Calculated properties

Fe-Zn-Cd compound Fe9Zn2Cd in No. 65 by rev-vdW-DF2 (remark: doubtful: it includes the strain energy of another functional's geometry) -> mixing energy relative to Fe3Zn and Fe3Cd in the P4/mmm structure 36.93 meV atom⁻¹
Ta-Zr-Rh compound Ta4ZrRh in No. 123 by TM -> DOS within ~0.2 eV of EF 0.974 states/eV per atom
V5TaIr2 in P-4m2 by TM (remark: doubtful: the cell isn't fully relaxed) -> V/N 14.0 A^3/atom
Ga2In2PNAs2 in No. 6 by GGA-PBEsol -> formation enthalpy -0.16 eV atom⁻¹